Li3Fe5S8 (P-42m) by r²SCAN+rVV10 → ρ 3.00 g cm⁻³, atomization energy per atom 4.14 eV atom⁻¹
(H3O)UO2(PO4) (P21) by r²SCAN+rVV10 → ΔE_f -2.2 eV atom⁻¹